First-principles data

[HSE06] HoGaPO (P6_3/mmc) (remark: 4f levels left out): calculated Eg (direct) = 2.70 eV, bandgap calculated with spin–orbit coupling (SOC) = 2.07 eV
[HSE06] ScO2 (C2/m): calculated Eg (direct) = 5.46 eV
[HSE06] Li4P2Se6 (P-31m): calculated Eg (direct) = 2.44 eV, bandgap calculated with spin–orbit coupling (SOC) = 2.38 eV, crystallographic density Dx = 3.83 g/cm3, formation energy ΔEcp relative to the most competing phases = 8 meV/atom
[HSE06+D3] ThIBr3 (C2/m): calculated Eg (direct) = 3.72 eV, bandgap calculated with spin–orbit coupling (SOC) = 3.39 eV, crystallographic density Dx = 6.02 g/cm3, formation energy ΔEcp relative to the most competing phases = 44 meV/atom
[HSE06] CuZn2ScO4 (P-3m1): calculated Eg (direct) = 3.50 eV
[HSE06] MgWO4·H2O (P-1): calculated Eg (direct) = 6.58 eV, bandgap calculated with spin–orbit coupling (SOC) = 6.48 eV
[HSE06] Sr3Zr2O5S2 (Cmc21): calculated Eg (direct) = 3.67 eV, bandgap calculated with spin–orbit coupling (SOC) = 3.62 eV
[r2SCAN+U] KCu3Ni3Sc(P2O7)4 (P2): calculated Eg (direct) = 2.25 eV